Within MACE-MPA-0 (machine-learned potential), Sn3SiO8 (space group P2, #3) is found to have a K_0 of 201 GPa.

Co2MnNi3O8 (space group R-3m) was studied in PBE+U, where its E_f equals -1.39 eV atom⁻¹.